MS0 gives a (010) slab of ordered Mg₀.₅Zn₀.₅Se (#26) (7.1 Å film) an electron affinity of 3.23 eV.
r²SCAN gives a (100) slab of ClKMoO₅P (#129) (9.7 Å film) a surface energy of 0.51 J/m².
mBEEF predicts that La6AuAg (C2/m) has a density of states within about 0.4 eV of the Fermi level of 1.219 states/eV per atom.
SOGGA predicts that BaAu3Ge (P4/nmm) has a volume of 22.2 Å³ per atom.
r²SCAN predicts that the point defect Ti_W (site 3 of 4) in Ta₂W₃ (#123) (1 in 24) has a density of states within about 0.4 eV of the Fermi level of 0.650 states/eV per atom.
r²SCAN predicts that VCr5Pd2 (P-4m2) (remark: doubtful: this method may have relaxed the cell to another structure than the given one) has a density of states within about 0.4 eV of the Fermi level of 1.189 states/eV per atom and an energy of mixing from V3Pd and Cr3Pd in the Pm-3n structure of -9.187 meV/atom.
DD-r2SCANH predicts that the point defect Vac_Ge× in C₃GeSi₄ (#26) (32-atom cell) has a calculated widest gap near the Fermi level of 0.765 eV and a calculated gap between filled and empty levels of 0.000 eV.
HSE06 predicts that the point defect Ti_Mg× (site 2 of 3) in Mg₃Rh₄Ti (#123) (32-atom cell) has a density of states within about 0.4 eV of the Fermi level of 0.277 states/eV per atom.